Q: What does RPBE//rev-vdW-DF2 give for an adlayer of dmbd on Ru(0001) (1.59 nm² cell, dmbd: 2,3-dimethylbutadiene) (remark: not checked against measurements; a forced packing, past saturation)?
A: The integral adsorption energy per adsorbate at 3.8 nm⁻² (negative if bound) is 0.90 eV and the integral adsorption energy per adsorbate at 4.4 nm⁻² (negative if bound) is 1.61 eV.

Task: estimate the optB88-vdW//rev-vdW-DF2 result for an adlayer of CO on Mo(111) (1.2 nm² cell) (remark: the surface itself rearranges; at best metastable in rev-vdW-DF2; lies above a mixture of thinner and denser layers in rev-vdW-DF2).
Answer: integral adsorption energy per adsorbate at 18.3 nm⁻² (negative if bound) -0.99 eV